First-principles data

Sb diffusion in bulk hcp Ru by RPBE (remark: the same calculation in r2SCAN missed its lab check) → migration barrier of the pair of substitutional Sb and a vacancy on Ru sites 2.37 eV